First-principles data

HSE06-D3(BJ)//r²SCAN+rVV10 predicts that the reaction O-H* + Ru(tmm)(CO)3 → O-Ru(CO)3(tmm·H)* (Ru(tmm)(CO)3 = tricarbonyl(trimethylenemethane)ruthenium) at a full inhibitor layer of 2,2,6,6-tetramethyl-3,5-heptanedione (enol) (bound by Hthd + OH* → C11H19O2* + H2O; 1.4 per nm²), less one molecule per cell, on amorphous SiO2 with 4.1 OH per 100 Å² of surface (1.45 nm² cell) (remark: not checked against measurements; one patch of a glass that a learned potential made; the slab has a lower form) has an ETS − E(separated reactants) of 0.30 eV, a reaction barrier from the adsorbed state of 1.14 eV, a TS energy on the inhibited surface relative to that on the uninhibited surface, each at its best site of 0.18 eV and an energy change of reaction from isolated reactants to adsorbed products of -0.87 eV.